Simulation summary

Calculations on Cu in No. 225 ([100] compression with full transverse and shear relaxation) with DFT (r2SCAN) yield a deformation energy (0.8% compressive strain) of 0.2 meV/atom, a deformation energy (2% compressive strain) of 1.1 meV/atom, a deformation energy (4% compressive strain) of 4.1 meV/atom, a deformation energy (6% compressive strain) of 8.7 meV/atom, a deformation energy (7% compressive strain) of 11.3 meV/atom and a deformation energy (7.5% compressive strain) of 12.6 meV/atom.
With DFT (r2SCAN), we obtain for an ordered alloy formed by replacing 1 out of every 2 Al atoms with Y in AlN in No. 186 (WZ structure, P3m1 AlYN₂ cell, charge state q = 0, Y substituted on whole (0001) planes, tension ∥ [0001], other σij = 0) a deformation energy ΔE at 1% strain in tension of 0.6 meV/atom, a deformation energy ΔE at 2.5% strain in tension of 4.1 meV/atom, a deformation energy ΔE at 5% strain in tension of 17.5 meV/atom, a deformation energy ΔE at 7.5% strain in tension of 40.8 meV/atom, a deformation energy ΔE at 10% strain in tension of 74.0 meV/atom and a deformation energy ΔE at 12.5% strain in tension of 116.2 meV/atom.
Calculations on CdTe in F-43m (in tension along [111], other stresses relaxed) with DFT (r2SCAN) yield a deformation energy ΔE at 15% strain in tension of 116.8 meV/atom, a deformation energy ΔE at 15.7% strain in tension of 125.8 meV/atom, a deformation energy ΔE at 16.2% strain in tension of 133.8 meV/atom, a deformation energy ΔE at 16.9% strain in tension of 142.2 meV/atom and a deformation energy ΔE at 17.5% strain in tension of 150.4 meV/atom.
With DFT (r2SCAN), we obtain for Pt in No. 225 (shear plane (111), shear direction [1-10], remaining stresses zero) (remark: a lower, probably false magnetic state was set aside) an energy increase ΔE relative to the unsheared crystal at 1.4% shear strain of 0.4 meV/atom, an energy increase ΔE relative to the unsheared crystal at 2.4% shear strain of 1.2 meV/atom, an energy increase ΔE relative to the unsheared crystal at 3% shear strain of 1.7 meV/atom, an energy increase ΔE relative to the unsheared crystal at 3.5% shear strain of 2.3 meV/atom, an energy increase ΔE relative to the unsheared crystal at 4.4% shear strain of 3.3 meV/atom and an energy increase ΔE relative to the unsheared crystal at 5.2% shear strain of 4.4 meV/atom.
Calculations on CoSi₂ in No. 225 (fluorite lattice, pulled along [111], free to deform laterally and in shear) with DFT (r2SCAN) (remark: the structure may change to another form before the highest stress) yield a deformation energy ΔE at 9.4% strain in tension of 62.9 meV/atom, a deformation energy ΔE at 10% strain in tension of 68.9 meV/atom, a deformation energy ΔE at 12.5% strain in tension of 95.8 meV/atom, a deformation energy ΔE at 15% strain in tension of 131.1 meV/atom, a deformation energy ΔE at 17.5% strain in tension of 174.0 meV/atom and a deformation energy ΔE at 20% strain in tension of 223.3 meV/atom.
Calculations on HfO₂ in No. 14 (baddeleyite-type, a < b < c setting, β = 100°, fully relaxed uniaxial tension in the [10-1] direction) with DFT (r2SCAN) yield a deformation energy ΔE at 10.4% strain in tension of 66.9 meV/atom, a deformation energy ΔE at 11.2% strain in tension of 76.5 meV/atom and a deformation energy ΔE at 12.5% strain in tension of 89.1 meV/atom.
With DFT (r2SCAN), we obtain for an ordered alloy formed by replacing 1 out of every 8 As atoms with Sb in GaAs in No. 216 (charge-neutral Ga₈As₇Sb cell with F-43m symmetry, sheared on the (111) plane in the [11-2] direction, remaining stresses relaxed to zero) an energy increase ΔE relative to the unsheared crystal at 21% shear strain of 95.7 meV/atom, an energy increase ΔE relative to the unsheared crystal at 24.5% shear strain of 124.1 meV/atom, an energy increase ΔE relative to the unsheared crystal at 28% shear strain of 154.0 meV/atom, an energy increase ΔE relative to the unsheared crystal at 31.5% shear strain of 184.8 meV/atom, an energy increase ΔE relative to the unsheared crystal at 35% shear strain of 215.7 meV/atom and an energy increase ΔE relative to the unsheared crystal at 38.5% shear strain of 246.1 meV/atom.
Calculations on Al₂O₃ in No. 167 (corundum phase, relaxed shear deformation on the (01-12) plane in the [0-111] direction) with DFT (r2SCAN) yield an energy increase ΔE relative to the unsheared crystal at 1.4% shear strain of 1.0 meV/atom, an energy increase ΔE relative to the unsheared crystal at 3.5% shear strain of 6.3 meV/atom, an energy increase ΔE relative to the unsheared crystal at 7% shear strain of 25.3 meV/atom, an energy increase ΔE relative to the unsheared crystal at 10.5% shear strain of 56.8 meV/atom, an energy increase ΔE relative to the unsheared crystal at 14% shear strain of 100.2 meV/atom and an energy increase ΔE relative to the unsheared crystal at 17.5% shear strain of 153.6 meV/atom.
Calculations on Si₃N₄ in No. 176 (beta-Si₃N₄ lattice, stretched by the same strain along two orthogonal axes in (11-20), thickness free to change) with DFT (r2SCAN) (remark: past the peak, where the crystal may have given way; past the first instability in r2SCAN) yield a strain energy at 21% biaxial strain of 938.6 meV/atom.
Calculations on SiC in No. 186 (polytype 4H, shear plane (0001), shear direction [1-100], other σij = 0) with DFT (r2SCAN) yield an energy increase ΔE relative to the unsheared crystal at 1.4% shear strain of 1.1 meV/atom, an energy increase ΔE relative to the unsheared crystal at 3.5% shear strain of 6.8 meV/atom, an energy increase ΔE relative to the unsheared crystal at 7% shear strain of 27.0 meV/atom, an energy increase ΔE relative to the unsheared crystal at 10.5% shear strain of 60.2 meV/atom, an energy increase ΔE relative to the unsheared crystal at 14% shear strain of 105.1 meV/atom and an energy increase ΔE relative to the unsheared crystal at 17.5% shear strain of 160.6 meV/atom.
With DFT (r2SCAN), we obtain for SiO₂ in No. 152 (α-quartz type, equibiaxial tensile strain in the (11-20) plane, relaxed along the plane normal) a strain energy at 16% biaxial strain of 324.3 meV/atom, a strain energy at 18% biaxial strain of 420.9 meV/atom, a strain energy at 20% biaxial strain of 528.3 meV/atom, a strain energy at 22% biaxial strain of 645.6 meV/atom and a strain energy at 24% biaxial strain of 771.7 meV/atom.
Calculations on TiN in No. 225 (isotropic in-plane tensile strain, (100) orientation, out-of-plane lattice spacing optimized) with DFT (r2SCAN) (remark: past the first instability in r2SCAN) yield a strain energy at 18% biaxial strain of 688.4 meV/atom and a strain energy at 20% biaxial strain of 793.9 meV/atom.
With DFT (r2SCAN), we obtain for W in No. 229 ([211] tensile deformation with full transverse and shear relaxation) a deformation energy ΔE at 1% strain in tension of 2.0 meV/atom, a deformation energy ΔE at 2.5% strain in tension of 12.1 meV/atom, a deformation energy ΔE at 5% strain in tension of 44.5 meV/atom, a deformation energy ΔE at 7.5% strain in tension of 92.7 meV/atom, a deformation energy ΔE at 10% strain in tension of 151.9 meV/atom and a deformation energy ΔE at 12.5% strain in tension of 218.0 meV/atom.
With DFT (r2SCAN), we obtain for Mo in Im-3m (in compression along [111], other stresses relaxed) (remark: past the first instability in r2SCAN) a deformation energy (24% compressive strain) of 1882.6 meV/atom, a deformation energy (26% compressive strain) of 2417.1 meV/atom, a deformation energy (28% compressive strain) of 3085.6 meV/atom and a deformation energy (30% compressive strain) of 3929.3 meV/atom.
With DFT (r2SCAN), we obtain for Rh in No. 225 (isotropic in-plane tensile strain, (111) orientation, out-of-plane lattice spacing optimized) (remark: run without spin, though a magnetic state lies lower at the highest stress; past the first instability in r2SCAN) a strain energy at 10% biaxial strain of 354.9 meV/atom, a strain energy at 12% biaxial strain of 471.4 meV/atom, a strain energy at 14% biaxial strain of 591.7 meV/atom and a strain energy at 16% biaxial strain of 711.1 meV/atom.
With DFT (r2SCAN), we obtain for Ge in No. 227 (shear plane (111), shear direction [-1-12], remaining stresses zero) an energy increase ΔE relative to the unsheared crystal at 1.4% shear strain of 0.6 meV/atom, an energy increase ΔE relative to the unsheared crystal at 3.5% shear strain of 4.1 meV/atom, an energy increase ΔE relative to the unsheared crystal at 7% shear strain of 17.1 meV/atom, an energy increase ΔE relative to the unsheared crystal at 10.5% shear strain of 38.9 meV/atom, an energy increase ΔE relative to the unsheared crystal at 14% shear strain of 69.5 meV/atom and an energy increase ΔE relative to the unsheared crystal at 17.5% shear strain of 107.7 meV/atom.
With DFT (r2SCAN), we obtain for an ordered alloy with Ge on 1 of 2 Si sites in Si in Fd-3m (neutral SiGe cell of symmetry F-43m, in shear on (111) along [11-2], other stresses relaxed) an energy increase ΔE relative to the unsheared crystal at 1.4% shear strain of 0.7 meV/atom, an energy increase ΔE relative to the unsheared crystal at 3.5% shear strain of 4.4 meV/atom, an energy increase ΔE relative to the unsheared crystal at 7% shear strain of 17.0 meV/atom, an energy increase ΔE relative to the unsheared crystal at 10.5% shear strain of 36.8 meV/atom, an energy increase ΔE relative to the unsheared crystal at 14% shear strain of 62.6 meV/atom and an energy increase ΔE relative to the unsheared crystal at 17.5% shear strain of 93.1 meV/atom.
Calculations on GaN in No. 186 (hexagonal wurtzite, tensile loading parallel to [10-10], cell otherwise free to deform) with DFT (r2SCAN) yield a deformation energy ΔE at 1% strain in tension of 1.0 meV/atom, a deformation energy ΔE at 2.5% strain in tension of 6.6 meV/atom, a deformation energy ΔE at 5% strain in tension of 26.1 meV/atom, a deformation energy ΔE at 7.5% strain in tension of 57.5 meV/atom, a deformation energy ΔE at 10% strain in tension of 100.0 meV/atom and a deformation energy ΔE at 12.5% strain in tension of 151.9 meV/atom.
Calculations on Ir in No. 225 (shear plane (110), shear direction [1-10], remaining stresses zero) with DFT (r2SCAN) yield an energy increase ΔE relative to the unsheared crystal at 1.4% shear strain of 1.7 meV/atom, an energy increase ΔE relative to the unsheared crystal at 3.5% shear strain of 10.5 meV/atom, an energy increase ΔE relative to the unsheared crystal at 7% shear strain of 41.9 meV/atom and an energy increase ΔE relative to the unsheared crystal at 10.5% shear strain of 92.9 meV/atom.
With DFT (r2SCAN), we obtain for NiAl in No. 221 (isotropic in-plane tensile strain, (111) orientation, out-of-plane lattice spacing optimized) (remark: past the first instability in r2SCAN) a strain energy at 10% biaxial strain of 229.6 meV/atom, a strain energy at 12% biaxial strain of 314.2 meV/atom, a strain energy at 14% biaxial strain of 406.1 meV/atom, a strain energy at 16% biaxial strain of 503.5 meV/atom, a strain energy at 18% biaxial strain of 604.1 meV/atom and a strain energy at 20% biaxial strain of 707.0 meV/atom.
With DFT (r2SCAN), we obtain for Ru in No. 194 (uniaxial deformation normal to the (11-20) planes, Poisson effect suppressed) (remark: past the first instability in r2SCAN) a deformation energy ΔE at 12% strain in tension of 252.9 meV/atom, a deformation energy ΔE at 15% strain in tension of 360.2 meV/atom, a deformation energy ΔE at 18% strain in tension of 472.6 meV/atom, a deformation energy ΔE at 21% strain in tension of 586.0 meV/atom and a deformation energy ΔE at 24% strain in tension of 697.2 meV/atom.
Calculations on CaF₂ in No. 225 (fluorite structure, (001)[110] shear, other stress components relaxed) with DFT (r2SCAN) yield an energy increase ΔE relative to the unsheared crystal at 1.4% shear strain of 0.3 meV/atom, an energy increase ΔE relative to the unsheared crystal at 3.5% shear strain of 1.8 meV/atom, an energy increase ΔE relative to the unsheared crystal at 7% shear strain of 7.1 meV/atom, an energy increase ΔE relative to the unsheared crystal at 10.5% shear strain of 15.8 meV/atom, an energy increase ΔE relative to the unsheared crystal at 14% shear strain of 27.7 meV/atom and an energy increase ΔE relative to the unsheared crystal at 17.5% shear strain of 42.0 meV/atom.
With DFT (r2SCAN), we obtain for LiNbO₃ in No. 161 (LiNbO3-type structure, in hydrostatic tension) an elastic strain energy per atom at an average linear strain of 0.8% of 1.8 meV/atom, an elastic strain energy per atom at an average linear strain of 2% of 11.5 meV/atom and an elastic strain energy per atom at an average linear strain of 4% of 42.7 meV/atom.
Calculations on TaN in No. 187 (WC structure, under uniaxial compressive stress along [2-1-10]) with DFT (r2SCAN) yield a deformation energy (0.8% compressive strain) of 1.3 meV/atom, a deformation energy (2% compressive strain) of 8.5 meV/atom, a deformation energy (4% compressive strain) of 36.2 meV/atom, a deformation energy (6% compressive strain) of 86.6 meV/atom, a deformation energy (8% compressive strain) of 162.9 meV/atom and a deformation energy (10% compressive strain) of 268.9 meV/atom.